tetragonal barium telluride (BaTe₃) in #113 by PBEsol (remark: doubtful) -> mean radius of the first coordination shell around the tellurium site 2.997 angstrom